First-principles data

We ran PBEsol (partly with r²SCAN force constants) + T-matrix and Boltzmann transport on Ga incorporated on the C sublattice in 4H-silicon carbide (4H polytype, hexagonal (h) C site, charge +1, 2 unpaired electrons, no free-carrier scattering, 1e20 defects/cm³) (remark: the same calculation in r2SCAN missed its lab check on dopants that give free carriers; leaves out scattering by the defect's spin or reorientation; from a small supercell, whose images affect the defect strongly; sensitive to a small gap between the defect's levels) and found that its average phonon-defect relaxation rate 1/τ at 2 THz, mass mismatch only is 0.40 ns⁻¹, its average phonon-defect relaxation rate 1/τ at 3 THz, mass mismatch only is 2.6 ns⁻¹, its average phonon-defect relaxation rate 1/τ at 4 THz, mass mismatch only is 12 ns⁻¹, its average phonon-defect relaxation rate 1/τ at 6 THz, mass mismatch only is 190 ns⁻¹, its average phonon-defect relaxation rate 1/τ at 8 THz, mass mismatch only is 90 ns⁻¹ and its average phonon-defect relaxation rate 1/τ at 12 THz, mass mismatch only is 63 ns⁻¹.